Computed values

Formula & Symmetry & System & Functional & Remark & Compression modulus [GPa] \\
\hline
NbSc$_2$SbO$_8$ & #65 & - & SevenNet-0 (machine-learned potential) & - & 173 \\
La4AsSe7 & P-4m2 & - & PBEsol & - & 76 \\
Cu$_5$Ni$_2$ & #15 & - & SevenNet-l3i5 (machine-learned potential) & - & 163 \\
K3SiTe3 & C2/m & - & SevenNet-0 (machine-learned potential) & - & 11 \\
AgAu$_4$ & #87 & - & EAM (force field) & - & 157 \\
ZnBr$_3$ & #5 & - & vdW-DF2 & doubtful: it relaxed to a cell whose proportions differ from the given one's by over 8% & 12 \\
CoIrOs$_4$Si$_2$ & #115 & - & LDA & - & 351 \\
Be3HgS4 & P-43m & on the lattice of Be3HgSe4 & r2SCAN & - & 42 \\
Zn$_2$LaSrSi$_2$ & #51 & - & SevenNet-l3i5 (machine-learned potential) & - & 59 \\
BiIn$_2$O$_5$ & #15 & - & MACE-MPA-0 (machine-learned potential) & - & 121 \\
C5As4 & R3c & - & r2SCAN+D3(BJ) & doubtful: the cell is unstable against strain in DFT & 7 \\
Lu2SiSe & R-3m & - & HSE06 & - & 69 \\
WOF$_4$ & #15 & in the ReOF$_4$ lattice & rVV10 & - & 20 \\
ZrLu$_3$As$_4$ & #65 & in the Y$_3$ZrAs$_4$ lattice & PET-OMat-S (machine-learned potential) & - & 74 \\
In3P2As & P-4m2 & P-4m2 order with 44% unlike pairs & PET-OMAD-S (machine-learned potential) & - & 61 \\
Mn$_2$MgSSe$_2$ & #44 & - & PBEsol & not the ground state & 56 \\
Ag$_4$ScCa$_2$Ge$_3$ & #115 & in the Ca$_2$ScPd$_4$Ge$_3$ lattice & r2SCAN & - & 108 \\
Ba3As2P & P-62m & - & r2SCAN & - & 37 \\
GaAlHf$_6$ & #187 & - & SevenNet-0 (machine-learned potential) & - & 115 \\
NiVZr$_2$Ge$_2$ & #115 & - & r2SCAN & doubtful & 147 \\
SrPdIn & Pnma & - & SevenNet-l3i5 (machine-learned potential) & - & 50 \\
A15 Cr3Ru & Pm-3n & - & HSEsol & - & 318 \\
HgMgSe$_2$ & #115 & - & PBEsol & - & 49 \\
SrRb$_2$F$_2$I$_2$ & #139 & in the Rb$_2$CaF$_2$I$_2$ lattice & SevenNet-0 (machine-learned potential) & - & 23 \\
AuNi$_9$Si$_2$ & #123 & - & SevenNet-l3i5 (machine-learned potential) & - & 200 \\
AlOsO$_4$ & #14 & - & MACE-MPA-0 (machine-learned potential) & - & 202 \\
Fe3Si & Fm-3m & - & PBEsol & - & 229 \\
AlLiAgSc & #216 & - & r2SCAN & - & 81 \\
Pt7Al & Fm-3m & - & SG4 & - & 276 \\
SnAg$_7$ & #69 & - & PBEsol & - & 111 \\
Au$_2$Ag$_5$ & #139 & - & MACE-MPA-0 (machine-learned potential) & - & 93 \\
In$_2$Hf$_2$C & #166 & - & PBEsol & - & 113 \\